{"formula": "Ni7Pd", "sg": "P2/m, No. 10", "xc": "MACE-MPA-0 (machine-learned potential)", "modulus of rigidity (Hill average) [GPa]": 90.28, "Hill-averaged Young's modulus [GPa]": 236.6, "Voigt-Reuss-Hill Poisson ratio ν_VRH": 0.310, "longitudinal wave velocity of the polycrystalline aggregate [km/s]": 5.944, "polycrystalline transverse sound velocity [km/s]": 3.118, "Debye temperature derived from elastic moduli [K]": 459.1}
{"formula": "ordered Sc0.5In0.5N", "sg": "P4/mmm, No. 123", "case": "[110] axis strained uniaxially by +3.6%", "xc": "hybrid DFT (HSE06)", "calculated minimum direct band gap [eV]": 1.656}